First-principles data

At the HSE06 level, the nitrogen–nitrogen complex (N_i–N_i) in monoclinic HfO2 (charge -1, spin 1/2, about Ci symmetry, nucleus: Hf with 7 O at 2.04 to 2.28 Å and 1 N at 2.43 Å, 2.43 Å from the atom with the most spin, mean of 2 alike) (remark: hardly checked against measurements for such a metal; the orbital term is left out, and may be large; the isotropic part lacks core polarization) shows a ¹⁷⁷Hf principal hyperfine coupling constant (smallest in magnitude) of 20.0 MHz, a ¹⁷⁷Hf A-tensor eigenvalue of intermediate magnitude of 21.0 MHz and a ¹⁷⁷Hf A-tensor eigenvalue of largest magnitude of 29.0 MHz.